Simulation summary

Compound; Case; Method; Remark; Result
amorphous SiO2 with a surface F coverage of 4.1 nm⁻²; etch step (*O)2SiF2 + CHF3(g) → (*O)SiF3 + *OCHF2 (CHF3 breaking the Si-O back bond), at the Si that starts bonded to F at 1.56, F at 1.58, O at 1.60 and O at 1.61 Å, whose 1.61 Å bond breaks, 1.45 nm² cell; RPBE//r2SCAN+rVV10; "not checked against measurements; one patch of a glass that a learned potential made; one site of one small amorphous model; the surface is metastable, as it has a lower form"; "adsorption energy E_ads before reaction (negative = exothermic) 0.30 eV; reaction energy ΔE_r (product relative to isolated reactants) 0.42 eV"
Si(110) saturated with one H on every outermost Si atom; reaction Si-H* + HfCl4 → Si-HfCl3* + HCl (ligand exchange on a hydrogen-ended surface), 1.25 nm² cell; RPBE//r2SCAN+rVV10; not checked against measurements; "E_ads before reaction (negative = bound) 0.26 eV; overall reaction energy, from separated reactants to separated products 2.01 eV; energy of reaction from isolated reactants to adsorbed products, before any product desorbs 2.08 eV; ΔE_des of the gaseous product -0.07 eV"
amorphous Si3N4 with NH2 and NH surface densities of 4.3 and 4.3 nm⁻²; etch step (*N)3Si(NH2) + HF(g) → (*N)3SiF + NH3(g) (HF replacing NH2), at the Si that starts bonded to N at 1.73, N at 1.73, N at 1.79 and N at 1.79 Å, whose 1.73 Å bond breaks, 1.16 nm² cell; rev-vdW-DF2//r2SCAN+rVV10; "not checked against measurements; one patch of a glass that a learned potential made; one site of one small amorphous model; the surface is metastable, as it has a lower form"; adsorption energy E_ads before reaction (negative = exothermic) -0.97 eV
Ge(111), with one H on each top Ge atom; reaction Ge-H* + SiMe3(NMe2) → Ge-SiMe3* + HNMe2 (ligand exchange on a hydrogen-ended surface), 1.25 nm² cell; RPBE//r2SCAN+rVV10; not checked against measurements; "E_ads before reaction (negative = bound) 0.29 eV; overall reaction energy, from separated reactants to separated products 0.26 eV; energy of reaction from isolated reactants to adsorbed products, before any product desorbs 0.44 eV; ΔE_des of the gaseous product -0.19 eV"
H-terminated Si0.5Ge0.5(100)-(2×1) with one H per dimer atom; etch step (*GeH)(*Si)2SiF + HF(g) → (*GeH)(*Si)SiF2 + *SiH (HF breaking the Si-Si back bond), at the Si that starts bonded to F at 1.62, Si at 2.35, Si at 2.36 and Ge at 2.46 Å, whose 2.36 Å bond breaks, 1.22 nm² cell; HSE06-D3(BJ)//r2SCAN+rVV10 with a ωB97M-V cluster correction; "not checked against measurements; one random arrangement of the alloy"; "adsorption energy E_ads before reaction (negative = exothermic) -0.36 eV; reaction energy ΔE_r (product relative to isolated reactants) -0.98 eV"